r2SCAN gives interstitial H near the interface of amorphous HfO2 on amorphous SiO2 (4.0 Å into the amorphous HfO2 from interface 1, bonded to 1 O at charge +2, bonded to 3 Hf at charge -1) (remark: one site in one model; shallow levels aren't counted; its depth differs with its charge) a stable charge state at the VBM of amorphous HfO₂ of 1 e and a q at EF = E_CBM of amorphous HfO₂ of -1 e. r2SCAN gives an O vacancy with added H near the interface of amorphous HfO2 on amorphous Al2O3 (1.9 Å into the amorphous Al2O3 from interface 1) (remark: one site in one model; shallow levels aren't counted; the passivant doesn't stay bonded at the defect) a stable charge state at the VBM of amorphous HfO₂ of 3 e and a q at EF = E_CBM of amorphous HfO₂ of 1 e.